## Cs4BeAs2 (R-3m, no. 166)
MS2 results
heat of formation: -0.45 eV per atom